With r²SCAN+rVV10, we obtain for the band of the N-H stretch of weakly hydrogen-bonded NH bonded to two Si (one mode per cell) at the reacting site after the step N-MoF5* + N2H4 → N-MoF4(NHNH2)* + HF (earlier: MoF6 binds at N-H and loses F as HF; one surface proton had also moved) on β-Si3N4(0001) with 6.0 NH2 and 6.0 NH per nm² (1.5 nm² cell) (remark: such values missed their lab check in r2SCAN+rVV10; the product may have lower forms; rough for a hydrogen-bonded group) an anharmonicity-corrected wavenumber (Morse model) of 3288 cm⁻¹.